We ran HSEsol on As2CrHf (#164) ((0001) in-plane biaxial strain of -2%) and found that its theoretical band gap is 0.00 eV.

When PbS3Sr2 (#164) is calculated with PBEsol on HSE06 bands + SOC, the electron mobility at 300 K (mean over directions) is 43.65 cm²/(V s), the electron mobility at 300 K (in the basal plane) is 53.17 cm²/(V s) and the electron mobility at 300 K (along c) is 24.60 cm²/(V s).

We ran PBEsol+D3(BJ) on F2KRb (#166) and found that its volume is 19.4 Å³ per atom.

We ran DFT-HSE06 on NbPt3 (#194) and found that its elastic constant C33 is 448.4 GPa, its elastic constant C44 is 77.62 GPa, its highest zone-centre vibration of the computed cell is 190.6 cm⁻¹, its Poisson's ratio (Hill average) is 0.324, its longitudinal speed of sound in a polycrystal is 4.857 km/s and its transverse speed of sound in a polycrystal is 2.477 km/s.

We ran DFT-r2SCAN on Au4Ga3Hf4In (#215) (remark: without LO-TO splitting) and found that its highest zone-center phonon frequency is 192 cm⁻¹.

When RbIO3 (R3m) (on the lattice of CsIO3) is calculated with DFT-r2SCAN, the mean distance to the nearest neighbour is 2.086 Å and the mean distance from the Rb site to its 12 nearest neighbours is 3.356 Å.

We ran HSE12s on CoHfNiTa (#38) and found that its theoretical band gap is 0.00 eV.

We ran DFT-PBEsol on Ni2InSb (P-6m2) and found that its density of states within about 0.2 eV of the Fermi level is 0.542 states/eV per atom, its mean Fermi velocity is 6.302 10⁵ m/s, its shear modulus (Hill average) is 48.55 GPa, its Young's modulus (Hill average) is 129.0 GPa, its elastic constant C11 is 169.7 GPa and its elastic constant C12 is 113.0 GPa.

When AgAsCuO4 (#82) is calculated with r²SCAN+D3(BJ), the volume is 13.2 Å³ per atom.

We ran HSE06+D3(BJ) on Fe3CoS4 (I-42m) and found that its volume is 14.6 Å³ per atom.

When CO3Rb (#167) (under biaxial strain of -3.6% in the (11-20) plane, other dimensions fixed) is calculated with DFT-r2SCAN (remark: doubtful: the result may have an error that comes from the set-up or the analysis; without LO-TO splitting), the highest zone-center phonon frequency is 1452 cm⁻¹.

We ran DFT (LDA) on stannic sulfide (SnS2) (#72) and found that its volume is 27.1 Å³ per atom.

When Sn3AsO4F3 (R3) is calculated with r²SCAN+rVV10, the mean electron effective mass is 0.96 electron masses.

When BaMgSe4Sn (#125) (in the unit cell of BaMgTiSe4) is calculated with DFT-PBEsol (remark: without LO-TO splitting), the highest zone-center phonon frequency is 333 cm⁻¹.

When AlGa2InP4 (#38) is calculated with DFT-r2SCAN, the density is 3.885 g/cm³, the mean distance to the nearest neighbour is 2.386 Å, the lattice constant a is 3.935 Å, the lattice constant b is 7.874 Å, the lattice constant c is 11.18 Å and the mean distance from the P site to its 4 nearest neighbours is 2.415 Å.

When MgY2GeO6 (R-3) is calculated with BLYP, the formation energy is -2.88 eV per atom.

When LaIrGa3 (I4mm) is calculated with DFT-PBEsol, the resistivity at 300 K is 33.7 μΩ cm.

We ran PET-OMAD-S (machine-learned potential) on CaMg2Sr3 (#123) and found that its shear modulus (Hill average) is 9.89 GPa, its Young's modulus (Hill average) is 24.82 GPa, its elastic constant C11 is 27.13 GPa, its elastic constant C12 is 10.52 GPa, its elastic constant C13 is 14.31 GPa and its elastic constant C33 is 19.90 GPa.

We ran r²SCAN+D3(BJ)-ATM on Cs2LuS4Y (#164) (in the unit cell of Cs2LaLuS4) (remark: without LO-TO splitting) and found that its highest zone-center phonon frequency is 287 cm⁻¹.

We ran DFT-r2SCAN on titanium(III) nitride (TiN) (#63) (in the unit cell of MoN) and found that its density of states within about 0.4 eV of the Fermi level is 0.595 states/eV per atom.

When C2Ti2V (#166) is calculated with PET-OMat-S (machine-learned potential), the formation energy is -0.66 eV per atom.

We ran PBEsol+U on wurtzite zinc monoxide and found that its theoretical band gap is 1.94 eV. Measurements on it find a band gap of 3.3 eV (hexagonal).

We ran evGW0@r²SCAN on As2B3Sb (#119) ((001) in-plane biaxial strain of +2%) and found that its theoretical smallest direct gap is 1.332 eV.

When AlAs2BGaN (#8) is calculated with DFT-PBEsol, the density is 4.776 g/cm³, the mean distance to the nearest neighbour is 1.976 Å, the lattice constant a is 18.22 Å, the lattice constant b is 3.474 Å, the lattice constant c is 6.285 Å and the β of the conventional cell is 108.4 °.

We ran DFT-PBEsol on Ca2IP (#164) and found that its mean electron effective mass is 0.60 electron masses.

When CuNi (#187) (in the unit cell of PdCu) is calculated with vdW-DF2, the net magnetic moment is 0.13 μB per atom.

When Nb2V3Ni (R-3m) is calculated with PBEsol+DMFT, the largest lasting moment of a d shell in the paramagnet is 0.246 μB, the largest instantaneous moment of a d shell is 1.900 μB and the mass enhancement of the quasiparticles is 1.274.

When SiSn (P63mc) (-2% biaxial strain in the (0001) plane) is calculated with MS-PBEl, the energy relative to the unstrained cell is 11.21 meV/atom and the mean in-plane stress, positive in tension is -3.160 GPa.

We ran DFT-PBEsol on AlAs2Ga2N (#44) (uniaxial strain ∥ [100]: +1.5%) (remark: without LO-TO splitting) and found that its highest zone-center phonon frequency is 453 cm⁻¹.

When CuMn2Pt3 (#123) is calculated with DFT-PBEsol, the formation energy is -0.32 eV per atom.

We ran rVV10 on AuAsS2 (Pm) (on the lattice of AuPS2) and found that its theoretical band gap is 0.00 eV.

When Na2Rh (#225) (at 4 gigapascals) is calculated with DFT-PBEsol, the lowest optical phonon at the zone centre (negative if imaginary) is 185.4 cm⁻¹.